DFT results

Crystal, Theory, Electron–nuclear dipolar coupling b for the ¹³C nucleus at C1 [MHz]
"VV⁰ (side Ge, back Sn) in 3C-SiC at strain ε = (+2, +2, +1)%", r2SCAN hyperfine tensor, 21.3